## (0001)-oriented beta-Si3N4 with surface concentrations of 6.0 NH2/nm2 and 6.0 NH/nm2, reaction N-H* + SnMe(NMe2)3 → N-SnMe(NMe2)2* + HNMe2 (first ligand exchange), A_cell = 1.50 nm²
r2SCAN+rVV10 results
position of the slab's highest filled level on the vacuum scale following the reaction and release of any volatile product: -4.31 eV
E_LUMO − E_vac of the slab after reaction, with any gaseous byproduct removed: -0.72 eV
post-step minus pre-step surface dipole moment per cell (outward positive, any released gas excluded): -0.06 e Å

## α-cristobalite SiO2(101) with 4.9 NH2 per nm², reaction N-H* + GaMe3 → N-GaMe2* + CH4 (first ligand exchange), 1.63 nm² cell
r2SCAN+rVV10 results
remark: the surface is metastable, as it has a lower form
position of the slab's highest filled level on the vacuum scale following the reaction and release of any volatile product: -5.91 eV
E_LUMO − E_vac of the slab after reaction, with any gaseous byproduct removed: -0.68 eV
post-step minus pre-step surface dipole moment per cell (outward positive, any released gas excluded): -0.11 e Å